Relaxed structures from a DFT study of Al on Ga's site next to Ca on Ga's site in Ga2O3 (C2/m); on the Ga site with 6 O at 1.94 to 2.07 Å

They can include metastable forms, forms that only their symmetry keeps from distorting, and reference structures, such as a clean host or a free molecule. Many lattices were held, and may come from another functional. Learned potentials proposed many of the starting structures, and made any amorphous part.

A supercell with the defect (1 Al, 1 Ca, 66 Ga and 102 O atoms, charge -1), relaxed in r2SCAN:
170
Lattice="-3.3507 -4.5598 -11.2842 -1.3888 -12.1593 5.641 -10.8679 6.0797 -5.6454" pbc="T T T"
Ga -13.517 1.518 -15.267
O -13.046 -4.562 -13.498
O -13.035 -1.529 -13.499
O -13.059 1.515 -13.492
Ga -10.178 -3.042 -12.958
Ga -10.189 -0.011 -12.953
O -9.178 -1.523 -12.676
O -9.178 -4.551 -12.62
Ga -13.398 -6.076 -12.333
Ga -13.403 -3.045 -12.335
Ga -13.414 -0.01 -12.34
O -11.508 -3.051 -11.652
O -11.531 0.002 -11.656
O -11.507 -6.074 -11.644
O -5.383 -4.558 -11.624
O -13.579 -7.611 -10.94
O -7.442 -6.08 -10.931
O -13.561 -4.565 -10.938
O -7.433 -3.035 -10.944
O -13.578 -1.52 -10.944
Ga -11.698 -7.62 -10.256
Ga -11.695 -1.507 -10.263
Ga -11.688 -10.641 -10.239
Ga -5.561 -6.081 -10.224
Ga -11.665 -4.568 -10.229
Ga -5.554 -3.04 -10.221
Ga -11.694 1.525 -10.248
O -9.802 -7.633 -9.976
O -9.8 -1.489 -9.972
O -3.647 -6.078 -9.916
O -9.786 1.528 -9.918
O -9.747 -4.568 -9.821
Ga -8.78 -2.991 -9.651
Ga -8.78 -9.116 -9.586
Ga -8.776 -6.143 -9.619
Ga -8.787 0.008 -9.613
O -12.048 -12.164 -9.086
O -12.051 -9.129 -9.072
O -5.867 -7.618 -9.095
O -12.073 -6.115 -9.113
O -5.909 -4.562 -9.052
O -12.086 -3.017 -9.129
O -5.853 -1.499 -9.097
O -12.056 0.01 -9.089
O -12.068 3.04 -9.086
O -8.163 -2.774 -7.972
O -8.228 -6.413 -7.924
O -8.305 -12.166 -7.841
O -8.358 -9.134 -7.804
O -8.321 0.061 -7.846
Ga -5.435 -13.68 -7.303
Ga -5.436 -10.642 -7.304
Ga -11.55 -9.122 -7.301
Ga -5.472 -7.612 -7.307
Ga -11.635 -6.134 -7.326
Ga -5.399 -4.561 -7.273
Ga -11.669 -3.01 -7.341
Ga -5.454 -1.514 -7.311
Ga -11.576 0.008 -7.314
Ga -11.584 3.045 -7.317
O -10.815 -4.56 -7.069
O -4.44 -12.16 -7.014
O -10.584 -10.658 -7.009
O -4.442 -9.122 -7.019
O -10.543 -7.607 -7.007
O -4.44 -6.11 -7.026
O -4.428 -3.019 -7.027
O -10.6 -1.525 -7.04
O -10.586 1.531 -7.023
O -10.584 4.559 -7.015
Ca -8.676 -4.572 -6.795
Ga -8.657 -13.684 -6.685
Ga -8.674 -10.656 -6.674
Al -8.663 -7.657 -6.666
Ga -2.532 -3.038 -6.688
Ga -8.665 -1.481 -6.69
Ga -8.673 1.549 -6.687
O -6.769 -13.675 -6.003
O -6.771 -10.651 -5.998
O -12.907 -9.125 -6.008
O -6.799 -7.66 -6.013
O -12.936 -6.115 -5.981
O -6.748 -1.473 -5.985
O -6.773 1.542 -6.003
O -6.606 -4.567 -5.88
O -8.833 -12.164 -5.277
O -8.843 -9.116 -5.308
O -8.812 -6.307 -5.255
O -2.718 -4.561 -5.291
O -2.718 -1.525 -5.282
O -8.832 0.038 -5.292
O -8.838 3.05 -5.291
O -8.802 -2.871 -5.222
Ga -6.926 -12.151 -4.607
Ga -6.932 -9.118 -4.605
Ga -13.09 -7.598 -4.594
Ga -6.946 -6.092 -4.603
Ga -6.939 -3.038 -4.59
Ga -6.934 0.002 -4.606
Ga -6.942 3.041 -4.605
O -5.029 -15.201 -4.274
O -5.015 -12.152 -4.274
O -5.016 -9.133 -4.266
O -11.195 -7.608 -4.254
O -11.127 -4.564 -4.287
O -11.182 -1.51 -4.265
O -5.024 0.016 -4.26
O -11.16 1.513 -4.283
O -5.028 -6.103 -4.235
O -5.03 -3.028 -4.23
Ga -4.036 -13.679 -3.976
Ga -4.011 -10.643 -3.971
Ga -10.169 -9.113 -3.994
Ga -4.025 -7.613 -3.966
Ga -10.149 -6.109 -4
Ga -4.054 -4.565 -3.979
Ga -10.156 -3.019 -3.985
Ga -4.041 -1.511 -3.967
Ga -10.163 -0.004 -3.989
Ga -10.176 3.037 -3.984
O -7.296 -10.633 -3.446
O -7.256 -7.619 -3.426
O -7.341 -4.569 -3.426
O -7.259 -1.496 -3.422
O -7.295 1.523 -3.446
O -3.558 -13.674 -2.203
O -3.552 -10.639 -2.192
O -9.701 -9.1 -2.216
O -3.559 -7.607 -2.188
O -9.709 -6.083 -2.211
O -3.573 -4.562 -2.199
O -9.704 -3.035 -2.203
O -3.559 -1.512 -2.196
O -3.555 1.519 -2.202
Ga -6.834 -10.636 -1.671
Ga -6.821 -7.599 -1.656
Ga -6.835 -4.558 -1.664
Ga -6.814 -1.515 -1.655
O -5.834 -12.152 -1.379
O -5.831 -9.123 -1.36
O -5.835 -6.075 -1.357
O -11.963 -4.563 -1.375
O -5.828 -3.043 -1.382
Ga -10.06 -7.592 -1.053
Ga -10.057 -4.561 -1.061
Ga -3.939 -12.162 -1.035
Ga -3.937 -9.121 -1.025
Ga -3.93 -6.076 -1.037
Ga -3.925 -3.041 -1.041
Ga -3.916 0.001 -1.036
O -8.164 -7.597 -0.357
O -2.043 -6.072 -0.356
O -8.178 -4.573 -0.364
O -2.042 -3.039 -0.361
O -2.073 -9.088 -0.33
O -4.09 -10.636 0.362
O -4.108 -7.585 0.369
O -10.224 -6.084 0.352
O -4.099 -4.556 0.375
Ga -2.18 -10.641 1.039
Ga -2.201 -4.566 1.039
Ga -2.215 -7.599 1.054
O -6.424 -9.114 1.377
O -6.433 -6.075 1.386
Ga -5.418 -10.628 1.669
Ga -5.438 -7.591 1.674
O -2.565 -12.148 2.21
O -2.553 -9.128 2.209
O -2.572 -6.079 2.21
Ga -2.097 -12.158 3.982
